Simulation summary

| formula | space group | system | theory | remark | result |
|---|---|---|---|---|---|
| interstitial H near the interface of GeO2 on Ge(001) | - | 2.5 Å into the Ge from interface 2, bonded to 1 O at charge +1, bonded to 1 Ge at charge -1 | HISS | one site in one model; a metastable level in HSE06; includes a wider rearrangement of the stack; not converged with the cell's size; its depth differs with its charge; the same calculation in HSE06 missed its lab check | thermodynamic charge-state transition energy (+1/0) from the top of the germanium valence band 0.67 eV |
| Nb_Mo in the first atomic plane of stepped Mo(321) | - | - | rev-vdW-DF2 | - | Δz of Nb from the topmost clean-surface atoms (positive outward) 0.12 Å; shift of Nb from its lattice site 0.12 Å; Nb–Mo NN distance 2.63 Å; partial charge on Nb from Bader analysis 0.32 e; Δr_max (host atoms) 0.02 Å |
| monoclinic HfO2 | P21/c | Mg on Hf's site next to Nb on Hf's site, charge -2, spin 1/2, about C1 symmetry, nucleus: Hf with 7 O at 2.06 to 2.27 Å, 3.28 Å from the atom with the most spin | PBEsol on HSE06 geometries | hardly checked against measurements for such a metal; the isotropic part lacks core polarization | ¹⁷⁷Hf Fermi contact hyperfine interaction 10.2 MHz; ¹⁷⁷Hf dipolar HFC A_dip (A∥ = A_iso + 2A_dip) 0.29 MHz |
| Si(100)-(2×1), with one Cl on each dimer atom | - | one impact of a neutral 75 eV Ar atom, incident along the normal, aimed at a point 0.1 Å from the highest atom, which is Cl, on a line that passes 0.10 Å from Cl 1.9 Å above the top and 0.67 Å from Si at the top, slab at 0 K, at the moment of the greatest force on the projectile | r2SCAN molecular dynamics | the slab is thin for this impact; one trajectory, not a mean | depth of the impinging particle referenced to the topmost atom of the host (positive downwards) -2.92 Å |
| gas-phase ion-pair formation e⁻ + GaCl2(hmds) → GaCl2⁻ + hmds⁺ (rearranged) + e⁻ | - | hmds: bis(trimethylsilyl)amido | PBE0-D3(BJ)//ωB97X-D3(BJ) | not checked against measurements | reaction threshold energy from thermochemistry at 0 K 6.46 eV |
| molybdenite (molybdenum(IV) sulfide) | P63/mmc, no. 194 | Ti_Mo–O_S pair, 2H structure with measured lattice constants, Cs-symmetric defect in charge state 0 | PBEsol | - | d(O–Ti) at the defect 1.993 Å |
| rutile titania | - | Ir_Ti, total spin moment of 1 μB in the 0 charge state and 0 μB in the -1 charge state | HSE06 | depends on the cell's size; the host also self-traps holes; such energies were too low in their lab check | vertical emission energy for radiative capture of a hole by the defect in charge state -1 1.21 eV; vertical photoionisation energy for hole release from charge state 0 2.55 eV |
| monoclinic ZrO2 | P21/c | Ti on Zr's site next to a vacancy of O, charge +1, spin 1/2, on the O site with 3 Zr at a mean 2.09 Å, about C1 symmetry, nucleus: O with 1 Ti at 2.02 Å and 3 Zr at 2.15 to 2.27 Å, 2.02 Å from the atom with the most spin | HSE06 | - | isotropic hyperfine parameter a for ¹⁷O -0.22 MHz; ¹⁷O dipolar hyperfine coupling T (A∥ = a_iso + 2T) -3.05 MHz; e²qQ/h for ¹⁷O -0.75 MHz; asymmetry of the EFG tensor 0.66; integrated spin magnetization in the atom's Voronoi volume 0.017 electrons; PAW-sphere p spin population of the atom 0.004 electrons |
| single Al adatom on the Al_0.75Pd_0.25 surface alloy on Al(111) (alloyed in the top layer only) | - | - | r2SCAN+rVV10 | not checked against measurements; a lower route may have been missed; the added element's arrangement is assumed | barrier for replacement of a surface-layer atom by the adatom (exchange process) 0.415 eV |
| indium(III) phosphide (InP) | F-43m, no. 216 | substitutional Ga on the P site at the In-core 30° Shockley partial, Burgers vector 1/6⟨112⟩, line along ⟨110⟩, glide plane (111), core structure: glide set, with its core atoms paired along the line, one defect per 16.7 Å of line | r2SCAN | - | nearest-neighbor distance of Ga in bulk, q = -1 2.56 Å; Lowdin charge of Ga, bulk defect in charge state -1 -0.45 e; m_Hirshfeld(Ga) in the bulk, q = -1 0.24 Bohr magnetons |
| (101) surface of α-cristobalite SiO2 bearing 2.4 trimethylsiloxy and 2.4 OH groups per square nanometer | - | O atom (in a molecule with no bond to the surface; bonded to C and Hf) of intact adsorbed Hf(MeCp)2Me(OMe), adsorbate coverage of 0.61 per nm² | HSE06 ΔSCF on r2SCAN+rVV10 geometries | its lab check passed, but had no case like this; one of several forms of this termination | O 1s BE (vs. E_vac of the adsorbate-free surface, one-point calibration to experiment) 535.38 eV; O 1s BE shift from the substrate signal -1.85 eV |
| amorphous InGaO_x (In/Ga = 2/1) | - | O atom (bonded to 3 In and 1 Ga at 1.85 to 2.32 Å), no defects, quench #5 | LAK on r2SCAN geometries | such values missed their lab check; a learned potential made the glass | electric quadrupole coupling constant C_Q of the O-17 nucleus -2.93 MHz |